Simulation summary

| formula | space group | system | measured | method | remark | result |
|---|---|---|---|---|---|---|
| ZnSnO2 | P4mm, #99 | at 6 GPa | - | GW (G0W0@PBE) | - | computed band gap 1.23 eV |
| cubic perovskite SrSnO3 | - | uniaxial strain ∥ [001]: +2%, transverse dimensions constant | unstrained SrSnO3 (orthorhombic perovskite, Pnma): band gap 4.27 eV (indirect) | GW (G0W0@PBE) | - | computed band gap 2.05 eV |
| TaWS2Se2 | Pm, #6 | - | - | rSCAN | - | density of states within about 0.4 eV of the Fermi level 0.329 states/eV per atom |
| ordered CrW0.5Mo0.5N2 | Cm, #8 | under biaxial strain of +1.2% in the (100) plane | - | DFT (PBE) | - | lattice constant b 2.830 Å; lattice constant c 4.900 Å; density 9.702 g/cm³ |
| NbMoTe4 | - | nanosheet | - | SevenNet-0 (machine-learned potential) | without LO-TO splitting | highest zone-center phonon frequency 206 cm⁻¹ |
| alpha-LiIO3 | - | uniaxial strain ∥ [0001]: +3%, transverse dimensions constant | - | DFT (PBEsol) | - | energy relative to the unstrained cell 1.553 meV/atom; uniaxial stress, positive in tension 1.681 GPa |
| SnSSe | - | nanosheet | - | DFT (r2SCAN) | - | electron affinity 5.29 eV |
| Pb3ZrTi2O9 | Cmmm, #65 | - | - | DFT (r2SCAN) | - | mean electron effective mass 0.75 electron masses |
| HfNbTi2O8 | C2/m, #12 | - | - | DFT (PBEsol) | - | formation energy -3.13 eV per atom |
| Pt10Tl2AsP | Pmmm | -2.4% uniaxial strain along [100] | - | DFT (PBEsol) | - | lattice constant a 3.893 Å; lattice constant b 7.158 Å; lattice constant c 8.093 Å; density 18.15 g/cm³; mean distance to the nearest neighbour 2.543 Å; shortest distance from Pt to its first shell of neighbours 2.405 Å |
| ordered Zr0.25Ti0.75Si | Pmm2, #25 | - | - | DFT (PBE) | - | formation energy -0.51 eV per atom |
| LiRh2As | Fm-3m | at 6 GPa | - | PET-OMat-S (machine-learned potential) | without LO-TO splitting | highest zone-center phonon frequency 447 cm⁻¹ |
| Sn3V3P8 | P-6, #174 | at 1 GPa | - | DFT (PBE) | - | density of states within about 0.4 eV of the Fermi level 0.571 states/eV per atom; spin polarisation near the Fermi level 21.24 %; largest spin moment on one atom 0.747 μB |
| MgLu2Ga | Fm-3m | - | - | DFT (PBEsol) | - | density 8.432 g/cm³; mean distance to the nearest neighbour 3.051 Å; lattice constant a 7.046 Å; mean distance from the Ga site to its 8 nearest neighbours 3.051 Å |
| ordered Ta0.75Nb0.25C | C2/m, #12 | under biaxial strain of +3% in the (001) plane | - | DFT (r2SCAN) | - | longest distance from Ta to its first shell of neighbours 2.288 Å; strain normal to the (001) plane -1.581 % |
| LiNiRhF6 | P4_2nm, #102 | - | - | PBE+U | - | volume 11.4 Å³ per atom |
| MgZnGeO4 | Imma | +2% uniaxial strain along [100] | - | MACE-MPA-0 (machine-learned potential) | - | energy relative to the unstrained cell 2.594 meV/atom; uniaxial stress, positive in tension 3.750 GPa |
| Na4TeO5 | P-1, #2 | at 4 GPa | - | HSE06@PBE | - | computed band gap 3.85 eV |
| PdPt2Ni2 | Imm2, #44 | at the lattice parameters of CoPt2Ni2 | - | DFT (PBEsol) | - | mean distance to the nearest neighbour 2.484 Å; mean distance from the Pd site to its 12 nearest neighbours 2.619 Å |
| IrPt3Ge2Si2 | Pm, #6 | - | - | DFT (r2SCAN) | - | density of states within about 0.2 eV of the Fermi level 0.257 states/eV per atom |
| Hf2ZrO6 | I4/mmm | at 4 GPa | - | GLLB-SC | doubtful | hole mass (harmonic mean over directions) 0.821 m_e |
| ordered Hf0.5Zr0.5NbN2 | Pmm2, #25 | - | - | DFT (PBEsol) | - | volume 11.0 Å³ per atom |
| CuAlAsCl | R3m, #160 | - | - | PBEsol+U | - | mean electron effective mass 0.21 electron masses |
| HfV3N4 | P4/mmm, #123 | - | - | DFT (PBEsol) | - | volume 9.5 Å³ per atom |